CH$_3$CHCHC adsorbed on the Al/Cu-terminated (101) surface of θ-CuAl$_2$
functional: RPBE//rev-vdW-DF2
remark: the same calculation in rev-vdW-DF2 missed its lab check
energy of formation from CH$_4$(g) and H$_2$(g): 5.48 eV